Simulation summary

r2SCAN+rVV10 predicts that P42/nmc Nb4O5(100) on Cmc21 Si2N2O(110) has a shortest distance across of 1.63 Å and an interface dipole of -0.314 eV.
r2SCAN+rVV10 predicts that P2/c NiWO4(120) on C2/c BiVO4(010) has a work of separation of 0.758 J/m², a shortest distance across of 1.97 Å and an interface dipole of 0.333 eV.
r2SCAN+rVV10 predicts that Fd-3m Ge(111) on F-43m BN(110), fit 2 has a work of separation of 0.761 J/m², a shortest distance across of 2.14 Å and an interface dipole of -0.327 eV.
r2SCAN+rVV10 gives rhombohedral RbHoS2(10-11) deposited on cubic Si(100) a work of separation of 0.954 J/m², a shortest distance across of 2.21 Å and an interface dipole of -2.38 eV.
r2SCAN+rVV10 with HSE06 band edges gives a hexagonal Hf(0001) contact to trigonal La2O3(0001) (remark: this method failed a lab check: a barrier's change between two metals on one substrate) an electron barrier of 1.01 eV and a hole barrier of 4.26 eV.
r2SCAN+rVV10 gives rhombohedral PdCoO2(01-12) deposited on hexagonal NiAs(10-10) a work of separation of 1.27 J/m², a shortest distance across of 1.89 Å and a contact potential of -0.0834 eV.
r2SCAN+rVV10 predicts that cubic YPt3(100) deposited on cubic Cu3TaTe4(100) (remark: this method failed a lab check: work of separation) has a work of separation of 1.98 J/m².
r2SCAN+rVV10 with HSE06 band edges predicts that hexagonal SrAs(10-10)/cubic ZnTe(110) has a valence offset (film less substrate) of 0.791 eV and a conduction offset (film less substrate) of -0.672 eV.